DFT results

We ran r2SCAN on an O atom (bonded to 2 Ga and 1 Zn; 3.84 Å from the defect) at an O vacancy with one H 3.9 Å away (charge -1; as H on metal; the missing O was bonded to 3 Ga; the metals nearest to the vacant site are Ga at 1.3 Å, Ga at 1.5 Å, Zn at 1.8 Å, Zn at 3.2 Å and Zn at 3.3 Å) in amorphous Ga-Zn oxide (Ga:Zn = 1:1) (remark: not checked against measurements; a learned potential made the glass; metals trap two of the electrons; without the cell's charged background, about 0.2 eV higher per unit of positive charge; with the core hole its sign may differ) and found that its O 1s binding energy shift without final-state effects, relative to the O average in the defect-free film is -0.08 eV and its O 1s BE shift (initial state only, same atom, defective minus pristine) is -0.16 eV.
When an O atom (bonded to 2 Ga and 1 Zn; 2.93 Å from the defect) at two interstitial H from a split H2 (charge 0; as one H on metal and a hydroxyl; the metals nearest to either H are Ga at 1.6 Å, Ga at 2.4 Å, Ga at 2.5 Å, Zn at 2.8 Å and Ga at 3.0 Å) in amorphous Ga-Zn-O with Ga:Zn = 5:1 is calculated with r2SCAN (remark: not checked against measurements; a learned potential made the glass; with the core hole its sign may differ), the O 1s binding energy shift without final-state effects, relative to the O average in the defect-free film is -0.14 eV and the O 1s BE shift (initial state only, same atom, defective minus pristine) is -0.13 eV.
We ran r2SCAN on an O atom (bonded to 2 In and 2 Zn; 3.17 Å from the defect) at an O vacancy (charge 0; the missing O was bonded to 3 In and 1 Zn; nearest metals Zn at 1.6 Å, In at 2.1 Å, In at 2.3 Å, In at 2.8 Å and In at 2.9 Å) in amorphous In-Ga-Zn-O (In:Ga:Zn = 5:1:6) (remark: not checked against measurements; a learned potential made the glass; with the core hole its sign may differ) and found that its O 1s binding energy shift without final-state effects, relative to the O average in the defect-free film is -0.61 eV and its O 1s BE shift (initial state only, same atom, defective minus pristine) is -0.15 eV.
When an O atom (bonded to 2 In and 1 Ga; 2.14 Å from the defect) at interstitial H (charge -1; as a hydroxyl; nearest metals In at 2.4 Å, Ga at 2.6 Å, In at 2.8 Å, Ga at 3.1 Å and Ga at 3.3 Å) in amorphous In-Ga oxide (In:Ga = 1:1) is calculated with r2SCAN (remark: not checked against measurements; a learned potential made the glass; metals trap two of the electrons, and in HSE06 such forms are almost never as stable as charge +1; without the cell's charged background, about 0.2 eV higher per unit of positive charge; with the core hole its sign may differ), the O 1s binding energy shift without final-state effects, relative to the O average in the defect-free film is -0.81 eV and the O 1s BE shift (initial state only, same atom, defective minus pristine) is -1.09 eV.
We ran r2SCAN on an O atom (neighbours Zn at 1.95 Å (which has 4 O), Ga at 2.15 Å (5 O), In at 2.18 Å (6 O), In at 2.24 Å (6 O); 3.5 Å from the defect) at an O vacancy (charge 0; the missing O was bonded to 2 Ga and 1 Zn; nearest metals Ga at 1.3 Å, Zn at 1.9 Å, Ga at 2.7 Å, Zn at 2.8 Å and In at 3.4 Å) in amorphous In-Ga-Zn-O (In:Ga:Zn = 2:1:2) (remark: not checked against measurements; a learned potential made the glass; includes a lasting rearrangement of the glass; with the core hole its sign may differ) and found that its O 1s binding energy shift without final-state effects, relative to the O average in the defect-free film is 0.13 eV and its O 1s BE shift (initial state only, same atom, defective minus pristine) is 1.02 eV.
We ran r2SCAN on an O atom (bonded to 3 In; 2.96 Å from the defect) at interstitial H (charge -1; as H on metal; nearest metals In at 1.8 Å, In at 1.9 Å, Zn at 2.8 Å, Ga at 2.9 Å and Zn at 3.2 Å) in amorphous In-Ga-Zn-O (In:Ga:Zn = 5:1:3) (remark: not checked against measurements; a learned potential made the glass; usually not the lowest form at this charge; without the cell's charged background, about 0.2 eV higher per unit of positive charge; with the core hole its sign may differ) and found that its O 1s binding energy shift without final-state effects, relative to the O average in the defect-free film is -0.05 eV and its O 1s BE shift (initial state only, same atom, defective minus pristine) is 0.11 eV.
When an O atom (bonded to 2 In and 1 Ga; 2.90 Å from the defect) at an O vacancy (charge +2; the missing O was bonded to 3 In; nearest metals In at 2.5 Å, In at 2.6 Å, In at 2.9 Å, Ga at 3.1 Å and In at 3.2 Å) in amorphous In-Ga-O with In:Ga = 3:1 is calculated with r2SCAN (remark: not checked against measurements; a learned potential made the glass; includes a lasting rearrangement of the glass; without the cell's charged background, about 0.2 eV higher per unit of positive charge; with the core hole its sign may differ), the O 1s binding energy shift without final-state effects, relative to the O average in the defect-free film is 0.25 eV and the O 1s BE shift (initial state only, same atom, defective minus pristine) is 0.31 eV.
We ran r2SCAN on an O atom (bonded to 2 In, 1 Ga and 1 Zn; 3.01 Å from the defect) at interstitial H (charge -1; as a hydroxyl; nearest metals Ga at 2.5 Å, Ga at 2.5 Å, In at 2.6 Å, In at 2.7 Å and In at 2.8 Å) in amorphous In-Ga-Zn-O (In:Ga:Zn = 4:1:1) (remark: not checked against measurements; a learned potential made the glass; the structure isn't a minimum in HSE06; metals trap two of the electrons, and in HSE06 such forms are almost never as stable as charge +1; without the cell's charged background, about 0.2 eV higher per unit of positive charge; with the core hole its sign may differ) and found that its O 1s binding energy shift without final-state effects, relative to the O average in the defect-free film is 0.63 eV and its O 1s BE shift (initial state only, same atom, defective minus pristine) is 0.48 eV.
We ran r2SCAN on an O atom (bonded to 3 In; 2.84 Å from the defect) at an O vacancy (charge 0; the missing O was bonded to 4 In; nearest metals In at 1.9 Å, In at 2.3 Å, In at 2.6 Å, In at 2.6 Å and In at 2.8 Å) in amorphous In-Ga-Zn-O (In:Ga:Zn = 3:1:1) (remark: not checked against measurements; a learned potential made the glass; it may ionize in a larger cell; with the core hole its sign may differ) and found that its O 1s binding energy shift without final-state effects, relative to the O average in the defect-free film is -0.66 eV and its O 1s BE shift (initial state only, same atom, defective minus pristine) is 0.26 eV.
When an O atom (bonded to 1 In and 2 Ga; 2.86 Å from the defect) at an O vacancy holding one H (charge +1; as H on metal; the missing O was bonded to 1 In and 2 Ga; nearest metals Ga at 1.9 Å, In at 2.2 Å, Ga at 2.3 Å, Ga at 3.1 Å and Ga at 3.7 Å) in amorphous In-Ga oxide (In:Ga = 1:2) is calculated with r2SCAN (remark: not checked against measurements; a learned potential made the glass; without the cell's charged background, about 0.2 eV higher per unit of positive charge; with the core hole its sign may differ), the O 1s binding energy shift without final-state effects, relative to the O average in the defect-free film is 0.31 eV and the O 1s BE shift (initial state only, same atom, defective minus pristine) is 0.04 eV.
When an O atom (bonded to 1 In and 3 Zn; 3.81 Å from the defect) at an O vacancy holding two H (charge +2; as one H on metal and a hydroxyl; the missing O was bonded to 3 In and 1 Zn; nearest metals Zn at 1.7 Å, In at 2.0 Å, In at 2.6 Å, In at 3.0 Å and In at 3.6 Å) in amorphous In-Zn-O with In:Zn = 1:3 is calculated with r2SCAN (remark: not checked against measurements; a learned potential made the glass; without the cell's charged background, about 0.2 eV higher per unit of positive charge; with the core hole its sign may differ), the O 1s binding energy shift without final-state effects, relative to the O average in the defect-free film is -0.29 eV and the O 1s BE shift (initial state only, same atom, defective minus pristine) is -0.03 eV.
We ran r2SCAN on an O atom (bonded to 1 In, 1 Ga and 2 Zn; 3.48 Å from the defect) at interstitial H (charge +1; as a hydroxyl; nearest metals Zn at 2.4 Å, In at 2.6 Å, In at 2.7 Å, Zn at 2.9 Å and Zn at 3.0 Å) in amorphous In-Ga-Zn-O (In:Ga:Zn = 1:1:2) (remark: not checked against measurements; a learned potential made the glass; without the cell's charged background, about 0.2 eV higher per unit of positive charge; with the core hole its sign may differ) and found that its O 1s binding energy shift without final-state effects, relative to the O average in the defect-free film is 0.57 eV and its O 1s BE shift (initial state only, same atom, defective minus pristine) is 0.13 eV.
We ran r2SCAN on an O atom (bonded to 2 In and 2 Zn; 3.57 Å from the defect) at an O vacancy (charge 0; the missing O was bonded to 3 In; nearest metals In at 1.9 Å, In at 2.0 Å, In at 2.6 Å, Ga at 2.7 Å and Ga at 3.2 Å) in amorphous In-Ga-Zn-O (In:Ga:Zn = 2:1:3) (remark: not checked against measurements; a learned potential made the glass; with the core hole its sign may differ) and found that its O 1s binding energy shift without final-state effects, relative to the O average in the defect-free film is -0.34 eV and its O 1s BE shift (initial state only, same atom, defective minus pristine) is -0.12 eV.
When an O atom (bonded to 3 Ga; 2.89 Å from the defect) at an O vacancy holding one H (charge +1; as H on metal; the missing O was bonded to 3 Ga; nearest metals Ga at 1.7 Å, Ga at 2.1 Å, Ga at 2.2 Å, Ga at 3.4 Å and Ga at 3.6 Å) in amorphous In-Ga-O with In:Ga = 1:5 is calculated with r2SCAN (remark: not checked against measurements; a learned potential made the glass; the structure isn't a minimum in HSE06; without the cell's charged background, about 0.2 eV higher per unit of positive charge; with the core hole its sign may differ), the O 1s binding energy shift without final-state effects, relative to the O average in the defect-free film is 0.29 eV and the O 1s BE shift (initial state only, same atom, defective minus pristine) is 0.14 eV.
We ran r2SCAN on an O atom (bonded to 2 In and 2 Zn; 3.81 Å from the defect) at interstitial H (charge +1; as a hydroxyl; nearest metals Ga at 2.3 Å, Ga at 2.6 Å, In at 2.8 Å, Zn at 2.9 Å and In at 3.0 Å) in melt-quenched amorphous InGaZnO4 (quench rate 3 K/ps) (remark: not checked against measurements; a learned potential made the glass; includes a lasting rearrangement of the glass; without the cell's charged background, about 0.2 eV higher per unit of positive charge; with the core hole its sign may differ) and found that its O 1s binding energy shift without final-state effects, relative to the O average in the defect-free film is 0.20 eV and its O 1s BE shift (initial state only, same atom, defective minus pristine) is 0.04 eV.
When an O atom (bonded to 1 In and 2 Ga; to 2 In and 1 Ga without the defect; 3.23 Å from the defect) at an O vacancy (charge +2; the missing O was bonded to 2 In, 1 Ga and 1 Zn; nearest metals Ga at 2.1 Å, In at 2.3 Å, Zn at 2.6 Å, In at 3.1 Å and Zn at 3.3 Å) in amorphous In-Ga-Zn-O (In:Ga:Zn = 1:2:1) is calculated with r2SCAN (remark: not checked against measurements; a learned potential made the glass; without the cell's charged background, about 0.2 eV higher per unit of positive charge; with the core hole its sign may differ), the O 1s binding energy shift without final-state effects, relative to the O average in the defect-free film is -0.12 eV and the O 1s BE shift (initial state only, same atom, defective minus pristine) is -0.30 eV.
We ran r2SCAN on an O atom (bonded to 4 In; 3.26 Å from the defect) at an O vacancy (charge 0; the missing O was bonded to 3 In; nearest metals In at 1.6 Å, In at 1.9 Å, In at 2.1 Å, In at 3.6 Å and In at 3.6 Å) in amorphous In-Zn-O with In:Zn = 5:1 (remark: not checked against measurements; a learned potential made the glass; with the core hole its sign may differ) and found that its O 1s binding energy shift without final-state effects, relative to the O average in the defect-free film is -0.12 eV and its O 1s BE shift (initial state only, same atom, defective minus pristine) is 0.10 eV.
We ran r2SCAN on an O atom (bonded to 1 Ga and 3 Zn; 2.97 Å from the defect) at an O vacancy (charge +2; the missing O was bonded to 2 Ga and 2 Zn; nearest metals Zn at 2.1 Å, Ga at 2.2 Å, Ga at 2.5 Å, Zn at 2.6 Å and Zn at 3.1 Å) in amorphous Ga-Zn-O with Ga:Zn = 1:2 (remark: not checked against measurements; a learned potential made the glass; includes a lasting rearrangement of the glass; without the cell's charged background, about 0.2 eV higher per unit of positive charge; with the core hole its sign may differ) and found that its O 1s binding energy shift without final-state effects, relative to the O average in the defect-free film is 0.15 eV and its O 1s BE shift (initial state only, same atom, defective minus pristine) is -0.04 eV.
When an O atom (bonded to 1 In and 3 Zn; 3.81 Å from the defect) at interstitial H (charge +1; as a hydroxyl; nearest metals In at 2.5 Å, Zn at 2.5 Å, Zn at 2.6 Å, Zn at 2.8 Å and Zn at 2.8 Å) in amorphous In-Zn-O with In:Zn = 1:5 is calculated with r2SCAN (remark: not checked against measurements; a learned potential made the glass; includes a lasting rearrangement of the glass; without the cell's charged background, about 0.2 eV higher per unit of positive charge; with the core hole its sign may differ), the O 1s binding energy shift without final-state effects, relative to the O average in the defect-free film is 0.03 eV and the O 1s BE shift (initial state only, same atom, defective minus pristine) is 0.25 eV.
We ran r2SCAN on an O atom (bonded to 4 Zn; 2.82 Å from the defect) at an O vacancy (charge +2; the missing O was bonded to 4 Zn; nearest metals Zn at 1.6 Å, Zn at 1.9 Å, Zn at 2.2 Å, Zn at 2.5 Å and Zn at 3.1 Å) in amorphous Ga-Zn-O with Ga:Zn = 1:5 (remark: not checked against measurements; a learned potential made the glass; includes a lasting rearrangement of the glass; without the cell's charged background, about 0.2 eV higher per unit of positive charge; with the core hole its sign may differ) and found that its O 1s binding energy shift without final-state effects, relative to the O average in the defect-free film is 0.39 eV and its O 1s BE shift (initial state only, same atom, defective minus pristine) is 0.19 eV.
We ran r2SCAN on an O atom (bonded to 2 In and 1 Ga; to 2 In, 1 Ga and 1 Zn without the defect; 1.80 Å from the defect) at interstitial H (charge -1; as a hydroxyl; nearest metals Zn at 2.4 Å, Ga at 2.4 Å, Ga at 2.5 Å, Ga at 2.7 Å and In at 2.9 Å) in amorphous In-Ga-Zn oxide (In:Ga:Zn = 3:2:1) (remark: not checked against measurements; a learned potential made the glass; metals trap two of the electrons, and in HSE06 such forms are almost never as stable as charge +1; includes a lasting rearrangement of the glass; without the cell's charged background, about 0.2 eV higher per unit of positive charge; with the core hole its sign may differ) and found that its O 1s binding energy shift without final-state effects, relative to the O average in the defect-free film is -0.30 eV and its O 1s BE shift (initial state only, same atom, defective minus pristine) is 0.17 eV.
We ran r2SCAN on an O atom (bonded to 3 In and 1 Zn; 3.30 Å from the defect) at interstitial H (charge +1; as a hydroxyl; nearest metals Zn at 2.5 Å, In at 2.7 Å, In at 2.8 Å, In at 2.8 Å and In at 3.4 Å) in amorphous In-Ga-Zn-O (In:Ga:Zn = 10:1:1) (remark: not checked against measurements; a learned potential made the glass; without the cell's charged background, about 0.2 eV higher per unit of positive charge; with the core hole its sign may differ) and found that its O 1s binding energy shift without final-state effects, relative to the O average in the defect-free film is 0.06 eV and its O 1s BE shift (initial state only, same atom, defective minus pristine) is -0.04 eV.
When an O atom (bonded to 2 Ga and 1 Zn; 2.73 Å from the defect) at an O vacancy holding two H (charge 0; as two H on metals; the missing O was bonded to 2 Ga and 2 Zn; nearest metals Zn at 1.7 Å, Ga at 2.0 Å, Ga at 2.2 Å, Zn at 2.4 Å and Zn at 3.5 Å) in amorphous Ga-Zn-O with Ga:Zn = 2:1 is calculated with r2SCAN (remark: not checked against measurements; a learned potential made the glass; with the core hole its sign may differ), the O 1s binding energy shift without final-state effects, relative to the O average in the defect-free film is -0.48 eV and the O 1s BE shift (initial state only, same atom, defective minus pristine) is -0.03 eV.
When an O atom (bonded to 3 Ga; 3.08 Å from the defect) (the lower in shift of 2 such) at interstitial H (charge -1; as a hydroxyl; nearest metals Ga at 2.4 Å, Ga at 2.6 Å, Ga at 2.6 Å, Ga at 2.7 Å and Ga at 2.8 Å) in amorphous Ga2O3 is calculated with r2SCAN (remark: not checked against measurements; a learned potential made the glass; metals trap two of the electrons; includes a lasting rearrangement of the glass; without the cell's charged background, about 0.2 eV higher per unit of positive charge; with the core hole its sign may differ), the O 1s binding energy shift without final-state effects, relative to the O average in the defect-free film is -0.83 eV and the O 1s BE shift (initial state only, same atom, defective minus pristine) is -0.63 eV.
We ran r2SCAN on an O atom (bonded to 3 In; 3.77 Å from the defect) at an O vacancy (charge 0; the missing O was bonded to 3 In and 1 Ga; nearest metals In at 2.0 Å, In at 2.1 Å, In at 2.1 Å, Ga at 2.3 Å and Ga at 4.0 Å) in amorphous In-Ga-O with In:Ga = 2:1 (remark: not checked against measurements; a learned potential made the glass; it may ionize in a larger cell; with the core hole its sign may differ) and found that its O 1s binding energy shift without final-state effects, relative to the O average in the defect-free film is -0.72 eV and its O 1s BE shift (initial state only, same atom, defective minus pristine) is 0.02 eV.
When an O atom (bonded to 2 In and 1 Zn; to 3 In and 1 Zn without the defect; 3.26 Å from the defect) at an O vacancy (charge 0; the missing O was bonded to 2 In and 2 Zn; nearest metals In at 1.7 Å, Zn at 2.1 Å, Zn at 2.4 Å, In at 2.6 Å and Zn at 3.2 Å) in amorphous In-Zn-O with In:Zn = 1:2 is calculated with r2SCAN (remark: not checked against measurements; a learned potential made the glass; it may ionize in a larger cell; with the core hole its sign may differ), the O 1s binding energy shift without final-state effects, relative to the O average in the defect-free film is -0.09 eV and the O 1s BE shift (initial state only, same atom, defective minus pristine) is 0.07 eV.
When an O atom (bonded to 1 In and 2 Ga; 2.48 Å from the defect) at an O vacancy (charge +2; the missing O was bonded to 2 In, 1 Ga and 1 Zn; nearest metals In at 2.0 Å, Zn at 2.0 Å, In at 2.4 Å, Ga at 2.6 Å and Ga at 3.6 Å) in amorphous In-Ga-Zn-O (In:Ga:Zn = 2:3:1) is calculated with r2SCAN (remark: not checked against measurements; a learned potential made the glass; without the cell's charged background, about 0.2 eV higher per unit of positive charge; with the core hole its sign may differ), the O 1s binding energy shift without final-state effects, relative to the O average in the defect-free film is 0.05 eV and the O 1s BE shift (initial state only, same atom, defective minus pristine) is 0.27 eV.
When an O atom (bonded to 3 In; 3.32 Å from the defect) at an O vacancy with one H 2.3 Å away (charge -1; as H on metal; the missing O was bonded to 1 In and 3 Zn; the metals nearest to the vacant site are In at 1.9 Å, Zn at 2.0 Å, Zn at 2.2 Å, Zn at 2.2 Å and In at 3.0 Å) in amorphous In-Zn-O with In:Zn = 1:1 is calculated with r2SCAN (remark: not checked against measurements; a learned potential made the glass; it may ionize in a larger cell; metals trap two of the electrons, and in HSE06 such forms are almost never as stable as charge +1; without the cell's charged background, about 0.2 eV higher per unit of positive charge; with the core hole its sign may differ), the O 1s binding energy shift without final-state effects, relative to the O average in the defect-free film is -0.62 eV and the O 1s BE shift (initial state only, same atom, defective minus pristine) is -0.17 eV.
We ran r2SCAN on an O atom (bonded to 3 In; 3.70 Å from the defect) at interstitial H (charge -1; as H on metal; nearest metals In at 1.9 Å, In at 2.7 Å, In at 2.9 Å, In at 3.1 Å and In at 3.2 Å) in glassy In2O3 (remark: not checked against measurements; a learned potential made the glass; usually not the lowest form at this charge; without the cell's charged background, about 0.2 eV higher per unit of positive charge; with the core hole its sign may differ) and found that its O 1s binding energy shift without final-state effects, relative to the O average in the defect-free film is -0.35 eV and its O 1s BE shift (initial state only, same atom, defective minus pristine) is 0.00 eV.
When an O atom (bonded to 1 In and 2 Ga; 3.58 Å from the defect) at an O vacancy holding two H (charge +2; as one H on metal and a hydroxyl; the missing O was bonded to 1 In, 1 Ga and 2 Zn; nearest metals Zn at 1.9 Å, Zn at 2.0 Å, Ga at 2.2 Å, In at 2.4 Å and Ga at 3.5 Å) in amorphous In-Ga-Zn-O (In:Ga:Zn = 1:4:1) is calculated with r2SCAN (remark: not checked against measurements; a learned potential made the glass; the structure isn't a minimum in HSE06; without the cell's charged background, about 0.2 eV higher per unit of positive charge; with the core hole its sign may differ), the O 1s binding energy shift without final-state effects, relative to the O average in the defect-free film is -0.16 eV and the O 1s BE shift (initial state only, same atom, defective minus pristine) is -0.28 eV.
We ran r2SCAN on an O atom (bonded to 2 Ga and 1 Zn; 4.00 Å from the defect) at interstitial H (charge -1; as H on metal; nearest metals Zn at 1.6 Å, Ga at 1.9 Å, Ga at 2.7 Å, Zn at 2.7 Å and Zn at 3.6 Å) in amorphous In-Ga-Zn oxide (In:Ga:Zn = 1:3:2) (remark: not checked against measurements; a learned potential made the glass; usually not the lowest form at this charge; without the cell's charged background, about 0.2 eV higher per unit of positive charge; with the core hole its sign may differ) and found that its O 1s binding energy shift without final-state effects, relative to the O average in the defect-free film is -0.01 eV and its O 1s BE shift (initial state only, same atom, defective minus pristine) is -0.04 eV.
We ran r2SCAN on an O atom (bonded to 1 In and 2 Ga; to 1 In, 2 Ga and 1 Zn without the defect; 3.69 Å from the defect) at interstitial H (charge +1; as a hydroxyl; nearest metals Zn at 2.3 Å, Zn at 2.4 Å, Zn at 2.5 Å, Zn at 2.6 Å and In at 2.8 Å) in amorphous In-Ga-Zn-O (In:Ga:Zn = 1:3:6) (remark: not checked against measurements; a learned potential made the glass; includes a lasting rearrangement of the glass; without the cell's charged background, about 0.2 eV higher per unit of positive charge; with the core hole its sign may differ) and found that its O 1s binding energy shift without final-state effects, relative to the O average in the defect-free film is -0.38 eV and its O 1s BE shift (initial state only, same atom, defective minus pristine) is -0.37 eV.